DFT results

Crystal  Space group  System  Functional  Remark  Result
bilayer of ZrSSe (S-Zr-Se from the bottom) sliding from AbC AcB to AbC BaC stacking  -  stacking listed bottom to top, anions in uppercase  optB86b-vdW  not checked against measurements; sensitive to the choice of valence shells  Eb (AbC BaC stacking) 21.11 meV/Å^2; interlayer sliding barrier, starting from the AbC BaC stacking 14.12 meV per unit cell; ΔEb/A for sliding out of AbC BaC stacking 1.186 meV/Å^2; interlayer sliding barrier, starting from the AbC AcB stacking 10.54 meV per unit cell; ideal interlayer shear strength for sliding from AbC BaC stacking 263 MPa
wurtzite AlN  P63mc  Ge on Al's site next to interstitial N, charge +1, spin 1/2, about Cs symmetry, nucleus: Al with 4 N at 1.84 to 1.88 Å, 2.54 Å from the atom with the most spin, mean of 2 alike  DD-PBE0 on HSE06 geometries  -  ²⁷Al quadrupolar coupling constant 10.1 MHz; atomic spin population (Voronoi partitioning) 0.025 electrons
tetragonal SrTiO3  I4/mcm  Os on Ti's site, charge +3, spin 1/2, about C1 symmetry, nucleus: Ti with 6 O at 1.86 to 2.11 Å, 4.0 Å from the atom with the most spin, mean of 2 alike  DD-PBE0 on HSE06 geometries  not checked against measurements; some of the distortion may be the host's own  nuclear quadrupole coupling constant CQ of ⁴⁷Ti 21.0 MHz
4H-SiC(0001), with one OH on each top Si atom  -  reaction O-H* + SiH3(NiPr2) → O-SiH3* + HNiPr2 (first ligand exchange), 0.98 nm² cell  HSE06-D3(BJ)//r²SCAN+rVV10  r2SCAN+rVV10 missed its lab check on barriers; a higher saddle may lie on the way; a lower path may exist; includes a rearrangement after desorption; on the hexagonally stacked one of this polytype's two terraces  overall reaction barrier, maximum energy rise from any state to a subsequent state, including product desorption 0.68 eV
Si₃N₄ film on the Si(001) substrate  -  Si atom (bonded to 1 N at 1.78 Å and 3 Si at 2.36 to 2.55 Å; 2.5 Å from the defect's centre; 1.5 Å into the Si from the interface) at a Si vacancy (charge -1; spin moment 1 μB; 3.8 Å into the Si from the interface) in a stack  PBEsol ΔSCF on HSE06 geometries  atoms' shifts narrowly missed their lab check; one small model of the interface; the mean of any spin-split line; atoms move off their sites; the frozen core made Si's shifts 12% too large in test molecules  ΔEB(Si 2p) referenced to the mean EB inside the Si without the defect 0.15 eV
interstitial B at the coincidence interface of Si-terminated NiSi2(111) with O-terminated α-quartz SiO2(0001)  -  one solute atom per 0.88 nm², matched at 7:4 surface cells, rotated by 19.1°, SiO2 strained by 2.4% and 2.4%  r²SCAN  not checked against measurements; an idealized interface, with no sites tried inside the SiO2; the partner has distorted; may depend strongly on the coverage  ground-state-site segregation energy from an interstitial site in bulk NiSi₂ (negative if energetically favourable) -3.02 eV
clean wurtzite ZnO(10-10) surface  -  etch step *ZnF + HF(g) → *ZnF-F + H (on 1 O), where F is shared with Zn (HF splitting its H-F bond; once the site has reacted with 1 HF), 1.34 nm² supercell  r²SCAN+rVV10  not checked against measurements  energy of adsorption before reaction (negative = favourable) -1.18 eV; E_rxn (product minus isolated reactants) -1.16 eV; energy of the same dissociation from the separated reactants to its lowest product found, which may be bonded otherwise than in the equation -1.27 eV
vacancy of Mo beside O on Se's site in free-standing monolayer 2H-MoSe2  -  -  r²SCAN+rVV10  such values missed their lab check  ε(-1/-2) − Ev 1.76 eV; Ec − ε(-1/-2) -0.19 eV; ε(-1/-2) − E_vac -3.82 eV
clean InAs(001)-β2(2×4)  -  reaction AsH2C(CH3)3(g) → AsHC(CH3)3* + H* (dissociative adsorption) at the two atoms of one dimer (bare As and bare As), top-layer dimer, 2.96 nm² cell  r²SCAN+rVV10  not checked against measurements  energy change on going from the separated reactants to the product -0.36 eV; E_rxn at the most stable site found (product vs. separated reactants) -0.98 eV
Si4O5N2 on Si(001)  -  Si atom (bonded to 2 O at 1.64 to 1.65 Å and 2 Si at 2.28 to 2.32 Å; bonded to the added O; 1.2 Å into the Si from the interface) at interstitial O (charge 0; 0.5 Å into the Si from the interface) in a stack  r²SCAN ΔSCF on HSE06 geometries  atoms' shifts narrowly missed their lab check; one small model of the interface; the frozen core made Si's shifts 12% too large in test molecules  Si 2p BE shift vs. the same atom without the defect 0.71 eV
reaction Ni(CH3CH(CH3)NCHCHNC(CH3)CH3)(iPr-dad)* → Ni(iPr-dad)* + CH3CH(CH3)NCHCHNC(CH3)CH3* on Ni/Si-terminated NiSi(010) (axes b < a < c)  -  iPr-dad: 1,4-diisopropyl-1,4-diazabutadiene  rev-vdW-DF2  -  stretched Ni-N bond length in the TS geometry (bond breaking) 2.36 Å; ν_imag of the transition state (magnitude, slab frozen) 59 1/cm; net Bader charge of the adsorbate at the transition state -2.50 e; ZPE correction to the forward barrier -0.03 eV
β-Si₃N₄(0001) slab capped with 6.0 NH₂/nm² and 6.0 NH/nm²  -  etch step (*N)SiF3 + COF2(g) → *N(COF) + SiF4(g) (COF2 breaking the last Si-N back bond; once the site has reacted with 2 HF; the site also has a dative bond), 1.50 nm² supercell  RPBE//r²SCAN+rVV10  not checked against measurements; other bonds change too; the reference surface relaxed to a lower form  ΣE(isolated products) − ΣE(isolated reactants) -1.32 eV